Within GGA-PBEsol, a neutral Si vacancy in willemite-II Si3N4 (I-43d) (28-atom cell, N-rich) is found to have a formation energy of 8.08 eV. The neutral point defect C_{i} in Hf2ZrC2N (P3m1, #156) (biaxially strained by +2.4% in the (0001) plane, supercell of 24 atoms, pure-element chemical potentials) was studied in GGA-PBEsol (remark: doubtful: it includes the strain energy of another functional's geometry), where its formation energy equals 3.84 eV. Within GGA-PBEsol, the neutral point defect As_{B} in cristobalite-type boron arsenate (30-atom supercell, referenced to the pure elements) is found to have a formation energy of 5.21 eV. Within rev-vdW-DF2, the neutral point defect B_{P} (site 2 of 2) in boron phosphide (P-6m2, #187) (36-atom supercell, P-rich conditions) is found to have a formation energy of 2.28 eV. A neutral F interstitial in rutile TiO2 (P42/mnm) (24-atom cell, Ti-rich) was studied in SevenNet-l3i5 (machine-learned potential), where its formation energy equals 0.68 eV. The neutral point defect V_{Sb} (site 2 of 2) in ordered BiSbSe1.5Te1.5 (Cm, #8) (30-atom supercell, referenced to the pure elements) was studied in MACE-MPA-0+D3(BJ) (machine-learned potential), where its formation energy equals 1.44 eV. The neutral point defect S_{W} (next to 3 S and 3 Se) in ordered WS0.5Se1.5 (P3m1, #156) (24-atom supercell, referenced to the pure elements) was studied in rev-vdW-DF2, where its formation energy equals 5.48 eV. Within PBE+D3, the neutral point defect V_{Zn} (site 1 of 2) in ordered ZnSi0.5Ge0.5As2 (I-4, #82) (40-atom supercell, referenced to the pure elements) (remark: doubtful: it includes the strain energy of another functional's geometry) is found to have a formation energy of 2.00 eV. The neutral point defect S_{i} in MoReS2Se2 (P1, #1) (24-atom supercell, referenced to the pure elements) was studied in PBE+D3(BJ) (remark: doubtful: the cells may differ in a second way, such as a distortion that only some of them made, so their differences needn't come from the stated change), where its formation energy equals 2.39 eV. The neutral point defect V_{Te} (site 2 of 2) in a sheet of MoSeTe (36-atom supercell, referenced to the pure elements) was studied in LDA (remark: doubtful: it includes the strain energy of another functional's geometry), where its formation energy equals 1.98 eV. A neutral Te vacancy (next to 2 In and 1 Sb) in InSb3Se3Te3 (P1) (30-atom cell, from the pure elements) was studied in r2SCAN+D3(BJ) (remark: doubtful: it includes the strain energy of another functional's geometry), where its formation energy equals 1.29 eV. The neutral point defect V_{S} in ordered MoS0.5Te1.5 (P3m1, #156) (24-atom supercell, referenced to the pure elements) was studied in rVV10, where its formation energy equals 3.48 eV. The neutral point defect V_{Si} (site 2 of 5) in ordered Ge0.5Si2.5N4 (Pm, #6) (28-atom supercell, referenced to the pure elements) was studied in GGA-PBE, where its formation energy equals 11.20 eV. The neutral point defect V_{N} in delta-titanium nitride (54-atom supercell, Ti-rich conditions) was studied in PET-MAD-S 1.6 (machine-learned potential), where its formation energy equals -1.44 eV. A neutral Nb interstitial in NbMoGe4 (Pmc21) (24-atom cell, from the pure elements) was studied in MACE-MPA-0 (machine-learned potential), where its formation energy equals 3.47 eV. A neutral Nb-on-Ta antisite in TaNbN (P31m) (27-atom cell, from the pure elements) was studied in r²SCAN (remark: doubtful: it includes the strain energy of another functional's geometry), where its formation energy equals -0.07 eV. Within r²SCAN, the neutral point defect V_{Ru} in MgRuSn4 (I4/mcm, #140) (24-atom supercell, referenced to the pure elements) is found to have a formation energy of 2.48 eV. Within optB88-vdW, the neutral point defect v_{V} in vanadium diselenide (P-3m1, #164) (24-atom supercell, V-rich conditions) (remark: doubtful: it includes the strain energy of another functional's geometry) is found to have a formation energy of 3.01 eV. Within MACE-MPA-0 (machine-learned potential), the neutral point defect V_{Nb} in NbWSe4 (P-6m2, #187) (54-atom supercell, referenced to the pure elements) (remark: doubtful: it includes the strain energy of another functional's geometry) is found to have a formation energy of 4.19 eV. A neutral Ge vacancy in a sheet of GeS2 (36-atom cell, S-rich) was studied in PBE+D3(BJ) (remark: doubtful: it includes the strain energy of another functional's geometry), where its formation energy equals 3.70 eV. Within GGA-PBE, the neutral point defect Sb_{Co} in cobalt triantimonide (Im-3, #204) (32-atom supercell, Sb-rich conditions) is found to have a formation energy of 2.83 eV. The neutral point defect V_{Nb} (next to 4 As and 2 P) in ordered Ta0.5Nb0.5As0.5P0.5 (Cm, #8) (36-atom supercell, referenced to the pure elements) was studied in GGA-PBEsol (remark: doubtful), where its formation energy equals 3.70 eV. Within GGA-PBEsol, the neutral point defect P_{i} in Al3P2As (P3m1, #156) (-1.2% biaxial strain in the (0001) plane (cubic {111}), 24-atom supercell, referenced to the pure elements) is found to have a formation energy of 3.23 eV. The neutral point defect Pb_{i} in rosiaite (lead metaantimonate) (27-atom supercell, referenced to the pure elements) was studied in GGA-PBEsol (remark: doubtful: it includes the strain energy of another functional's geometry), where its formation energy equals 2.46 eV. Within r2SCAN+rVV10, the neutral point defect V_{Mn} (11-fold site) in manganese(II) phosphide (C2/m, #12) (30-atom supercell, P-rich conditions) (remark: doubtful: it includes the strain energy of another functional's geometry) is found to have a formation energy of 0.50 eV. The neutral point defect C_{i} in tantalum disilicide (P3_112, #151) (27-atom supercell, Ta-rich conditions) was studied in GGA-PBEsol, where its formation energy equals 3.55 eV. The neutral point defect V_{Ge} in ordered Ge0.25Si0.75 (Pmn2_1, #31) (32-atom supercell, Si-rich conditions) was studied in optB88-vdW (remark: doubtful: it includes the strain energy of another functional's geometry), where its formation energy equals 3.39 eV. Within r2SCAN+D3(BJ), the neutral point defect Sn_{Ge} (next to 3 Si and 1 Sn) in ordered Sn0.0625Si0.4375Ge0.5 (I-4m2, #119) (32-atom supercell, referenced to the pure elements) (remark: doubtful: it includes the strain energy of another functional's geometry) is found to have a formation energy of 0.63 eV. Within GGA-PBEsol, a neutral H interstitial in Ba3HfSn2O9 (P4/mmm) (30-atom cell, from the pure elements) is found to have a formation energy of 1.50 eV. Measurements on Ti (P63/mmc) find a vacancy formation energy of 1.27 eV. The neutral point defect V_{Ti} in α-titanium (36-atom supercell, referenced to the pure elements) was studied in GFN1-xTB (tight binding), where its formation energy equals 0.49 eV. Within GGA-PBEsol, the neutral point defect Sc_{La} in LaScSb (I4/mmm, #139) (30-atom supercell, referenced to the pure elements) is found to have a formation energy of 0.74 eV. The neutral point defect In_{Ga} (site 7 of 7) in ordered In0.125Ga0.875Se (P3m1, #156) (48-atom supercell, referenced to the pure elements) was studied in PBE+D3(BJ), where its formation energy equals 0.23 eV.